Computed values

## Cd5Hg3S8 (P3m1), +1.6% biaxial strain in the (11-20) plane
DFT (PBEsol) results
E(ε) − E(0): 2.951 meV atom⁻¹
mean in-plane stress (negative in compression): 1.293 GPa

## GeC (germanium carbide) (P3m1), under 6 GPa
HISS results
calculated lowest direct band-gap energy E$_{dir}$: 4.975 eV

## L10 NiMn (P4/mmm), in the RuMn lattice
DFT (PBEsol) results
transverse sound velocity v$_t$ of the polycrystalline aggregate: 3.077 km/s
Debye temperature from elastic constants: 439.0 K
observed: unstrained NiMn (L1_0, P4/mmm): Debye temperature = 422 K (calorimetric, low-temperature specific heat)

## Mo6Ni7 (R-3m), +3% uniaxial strain along [1-100]
r2SCAN meta-GGA results
calculated energy gap: 0.00 eV